compound	symmetry	case	theory	remark	result
Y2GdScS6	No. 12	-	DFT (PBEsol)	-	orientationally averaged effective hole mass (harmonic average) 0.546 m_0; largest local spin magnetic moment μ_spin 6.766 Bohr magnetons
BaPb2Te2Se	No. 71	constrained to the SrPb2Te2Se lattice	GLLB-SC	doubtful	orientationally averaged effective hole mass (harmonic average) 0.240 m_0